{"formula": "NbF5 + CH3SH → Nb(CH3S)F4 + HF protolysis transition state in the gas phase", "case": "singlet path", "xc": "ωB97X-D3(BJ)", "Nb···F separation in the bond undergoing cleavage [Å]": 2.17, "Mayer bond order of the breaking Nb–F bond": 0.41, "H···S separation in the bond undergoing cleavage [Å]": 1.65, "Mayer bond order of the breaking H–S bond": 0.46, "r(Nb–S) for the bond being formed [Å]": 2.53, "Nb–S Mayer bond order (forming bond)": 0.80}